Calculated properties

formula  symmetry  case  functional  remark  result
ZnInGaO4  R3m  Al at the Ga position, ordered crystal model, 1E20/cm3 uncharged defects, 300 K, relaxation-time approx.  PBEsol (partly with r2SCAN force constants) + T-matrix and Boltzmann transport  the same calculation in r2SCAN missed its lab check; the real, disordered material conducts heat much less well  phonon mean free path at 50% cumulative thermal conductivity 160 nm
oxygen-modified β-Si3N4(10-10) (formerly bare, 2 N substituted by 3 O, 3.0 per nm²)  -  recoil ejection of Si from the surface, Si given momentum along the outward surface normal, 1 Si-N and 3 Si-O bonds to the rest of the surface, Δz = 1.04 Å below the highest atom, 1.32 nm² cell, 0 K  RPBE on r2SCAN geometries  not checked against measurements  energy required to fully detach neutral Si without re-optimisation of any atomic positions 16.70 eV
planar-constrained hexagonal h-GaN with 4.17% of the cations replaced by Zn and 4.17% by Ge  -  unstressed, disorder represented by a single Ga44Zn2Ge2N48 quasirandom cell  r2SCAN+rVV10  not checked against measurements  unit-cell parameter a 3.301 angstrom; lattice constant c 4.709 angstrom
Ga DB (3 N back-bonds) with Mg on the Ga site, SiO2 on polar GaN, near-interface  -  SiO2/GaN interface 1, gallium-polar (0001) orientation of the GaN, 0.7 Å into the GaN  HISS  one site in one model; shallow levels aren't counted  defect charge q stable over the whole GaN bandgap 0.00 e
amorphous In-Zn oxide (In:Zn = 1:3)  -  Zn atom (bonded to 4 O; 2.71 Å from the defect) at an O vacancy (charge +2; the missing O was bonded to 1 In and 3 Zn; nearest metals Zn at 2.3 Å, In at 2.3 Å, Zn at 2.6 Å, Zn at 2.7 Å and Zn at 2.7 Å)  r2SCAN  such values missed their lab check; a learned potential made the glass  ⁶⁷Zn quadrupolar coupling constant C_Q 20.7 MHz; asymmetry parameter η of the electric field gradient tensor 0.16
Os2Al3  I4/mmm  isolated 1.42 nm thick (001) slab, 10 atomic layers thick, Al surface and Os subsurface layers on each side, 1.26 Å apart before relaxation  PBEsol on rescaled r2SCAN geometries  -  g(E_F), electronic density of states per atom at the Fermi level 0.242 states/(eV atom)
hexagonal La2O3  -  Ti at the La position, total spin moment of 1 μB in the +2 charge state and 0 μB in the +1 charge state  HISS  the host also self-traps holes; such barriers missed their lab check, and real ones can be far lower  classical hole trapping barrier from configuration-coordinate potential energy curves, defect charge +1 before capture 0.00 eV; hole capture barrier from Marcus theory (initial charge state +1) 0.00 eV
amorphous In-Ga oxide (In:Ga = 1:1)  -  In atom (bonded to 6 O and 1 H; to 5 O without the defect; 2.15 Å from the defect) at interstitial H (charge -1; as H on metal; nearest metals In at 1.8 Å, In at 2.1 Å, Ga at 2.7 Å, In at 3.2 Å and Ga at 3.4 Å)  LAK on r2SCAN geometries  such values missed their lab check, which had only other elements; a learned potential made the glass; usually not the lowest form at this charge; includes a lasting rearrangement of the glass  ¹¹⁵In quadrupole coupling C_Q (eQV_zz/h) 178 MHz
ZrSi2  Cmcm  -  r2SCAN  -  bulk DOS at the Fermi level 0.206 states/(eV atom)
rhombohedral YOF  -  N at the O position  r2SCAN  this charge state isn't settled  μ_N in the PAW sphere at defect charge state q = +4 0.42 Bohr magnetons; μ_N in the PAW sphere at defect charge state q = +2 0.47 Bohr magnetons; μ_N in the PAW sphere at defect charge state q = 0 0.53 Bohr magnetons
Zn_i in a-SiBCN:H (8% H)  -  electron chemical potential at midgap  PBEsol on r2SCAN geometries  not checked against measurements; the glass is a bond-switching model; no lower charge was tried; the guest binds to a flaw of the glass in some cells  stable charge state q 0.00 e
diamond cubic Si  -  Te-vacancy complex, most favourable atomic arrangement for each defect charge  r2SCAN  -  V_rel (q = -1, E_F = VBM) -7.1 Å3; relaxation volume in charge state -1 with the Fermi level at the conduction band minimum -4.3 Å3; (dE_f/dε_∥)_min over orientations, (001) biaxial strain, tension positive, q = -1, E_F = E_VBM 29 meV/%; biaxial strain coefficient of the defect formation energy ((001) plane, tensile positive), highest value over all orientations, charge state -1, Fermi energy at the valence-band edge 106 meV/%; lowest slope of formation energy vs. tensile strain among defect orientations, uniaxial stress along [110], charge -1, Fermi level at the valence band maximum -2 meV/%; strain coefficient of the formation energy (tension positive) for uniaxial loading along [110] with free lateral relaxation, most positive over orientations, charge -1, Fermi level at E_V 82 meV/%
O_i near the interface between amorphous Al2O3 and β-Ga2O3(-201)  -  0.7 Å into the β-Ga2O3 from interface 1, bonded to 3 Ga at charge +1, bonded to 3 Ga at charge -2  HSE06  one site in one model; a metastable level; not converged with the cell's size; its depth differs with its charge; this method missed its lab check; includes rebonding  vertical level above valence band of β-Ga2O3 (charge -1 to -2) 5.13 eV; relaxation energy after the vertical transition from charge -1 to -2 2.38 eV; vertical level above valence band of β-Ga2O3 (charge -2 to -1) 0.98 eV; relaxation energy after the vertical transition from charge -2 to -1 1.77 eV; ΔQ (-1/-2) 4.8 amu^½ Å
SiH3CH3* ⟶ SiH2CH3* + H* on a 5.1 nm⁻² F-precovered, Si-terminated IrSi(011) surface (b < a < c)  -  periodic surface cell of 1.57 square nanometres  optB88-vdW//rev-vdW-DF2  the same calculation in rev-vdW-DF2 missed its lab check on clean surfaces' barriers; any barrier to entering the layer is left out  TS energy vs. gas-phase reactant -0.67 eV
4H-SiC  P6_3mc  Be at the Si position complexed with B at the C position, 4H polytype, charge 0, spin 1/2, on the hexagonal site of Si and the quasi-cubic site of C, about Cs symmetry, nucleus: Si with 4 C at 1.86 to 1.90 Å, 3.68 Å from the atom with the most spin, mean of 2 alike  r2SCAN on HSE06 geometries  this charge is never the stable one; probably depends on the cell's size; the isotropic part lacks core polarization  isotropic part of the ²⁹Si hyperfine tensor 9.09 MHz; axial spin-dipolar term b of the ²⁹Si A-tensor (A∥ = a_iso + 2b) -0.56 MHz
SiO2/Si(110) interface  -  Si atom (bonded to 1 O at 1.72 Å, 1 H at 1.73 Å and 3 Si at 2.32 to 2.36 Å; bonded to the added H; 1.2 Å into the Si from the interface) at interstitial H (charge -1; 2.6 Å into the Si from the interface) in a stack  r2SCAN ΔSCF on HSE06 geometries  atoms' shifts narrowly missed their lab check; one small model of the interface; the frozen core made Si's shifts 12% too large in test molecules  Si 2p core-level shift relative to the same atom in the defect-free structure -1.06 eV
ordered Hf0.5Zr0.5O2  Pc  S at the O position, polar orthorhombic phase, Hf and Zr in alternate (001) planes, charge +1, spin 1/2, on the O site with 2 Hf and 1 Zr at a mean 2.11 Å, about C1 symmetry, nucleus: Zr with 6 O at 2.03 to 2.35 Å and 1 S at 2.50 Å, 2.5 Å from the atom with the most spin  r2SCAN on HSE06 geometries  this charge is never the stable one  ⁹¹Zr quadrupole coupling constant C_Q -36.6 MHz; Voronoi spin population of the atom -0.007 electrons
reaction Ni(CH2CHCH2)(Cp)* → Ni(Cp)* + CH2CHCH2* on Ni/Si-terminated NiSi(111) precovered with 2.6 N(CH3)2 per nm²  -  periodic surface cell of 1.16 square nanometres  RPBE//rev-vdW-DF2  the barrier may be too high, as the path starts above the reactants' lowest state; the layer rearranges into a higher form than its reference, and a lower one may exist; any barrier to entering the layer is left out  TS energy vs. gas-phase reactant 1.83 eV
α-cristobalite SiO2(101) surface with 4.9 single silanol groups per nm²  -  C atom (in C7H9MgO3; bonded to H and 2 C; C-C 1.37 to 1.44 Å) of the adsorbed product of the step O-Mg(EtCp)* + O3 → O-Mg(EtCpO3)* (earlier: Mg(EtCp)2 binds at O-H and loses EtCp as EtCpH), coverage = 0.61/nm2  r2SCAN+rVV10  the product may have lower forms  r(C-H) 1.09 angstrom; height above the topmost non-hydrogen atom of the adsorbate-free surface 2.4 angstrom
single-layer WSe2  -  one impact of a neutral 25 eV H atom, incident along the normal, aimed at a point 0.1 Å from the highest W atom, on a line that passes 1.84 Å from Se at the top and 1.87 Å from Se at the top, slab at 0 K, at the moment of the greatest force on the projectile  r2SCAN+rVV10 on r2SCAN geometries  not checked against measurements; one trajectory, not a mean  E_pot relative to the resting slab plus the isolated projectile 24.65 eV
Al3Sc  Pm-3m  L12 structure, under a constant hydrostatic pressure of 8 GPa, in tension along [100], other stresses relaxed, stress and strain counted from the hydrostatic state  r2SCAN  -  volume change at 15% tensile strain 9.4 %
clean CoSi2(111) with the surface stacking sequence Si/Co/Si  -  Al atom (bonded to 3 N, and to Co of the surface) of intact adsorbed Al(NMe2)3, coverage = 0.91/nm2  RPBE ΔSCF on r2SCAN+rVV10 geometries  its lab check passed, but had no case like this; its calibration, in a metal, may not carry over  Al 2p3/2 BE (vs. E_F, one-point calibration to experiment) 73.25 eV
wurtzite AlN  P6_3mc  S at the N position complexed with B at the Al position, charge 0, spin 1/2, about Cs symmetry, nucleus: Al with 4 N at 1.90 to 1.93 Å, 3.12 Å from the atom with the most spin, mean of 2 alike  HSE06  this charge is never the stable one  Voronoi spin population of the atom 0.016 electrons; atomic s spin population ρ_s (PAW sphere) 0.003 electrons; PAW-sphere p spin population of the atom 0.004 electrons; d-orbital spin population in the atom's PAW sphere 0.002 electrons
Mo(EtBz)2 → O2 → H2 thermal ALD of Mo on Mo(321)  -  doses: 10 Pa for 2 s then 100 Pa for 10 s then 100 Pa for 10 s, with 5 s purges, PhEt: ethylbenzene  a mean-field microkinetic model on RPBE//rev-vdW-DF2 (worse than guessing on published processes)  this model missed its lab check; every site acts as a step edge in the model; the precursor already loosens a ligand as it lands; the model has no sink for the precursor's carbon, so any that stays limits growth; saturation is unsure, as dense layers rebuild the surface; unlimited, CVD-like growth from an endless supply of gas, with solid Mo2C favoured; the precursor alone deposits more if its residues can form a compound; the outcome rests on a by-product's vapour pressure, which is very unsure  net growth per cycle of molybdenum at a deposition temperature of 300 °C 3300 atoms/nm²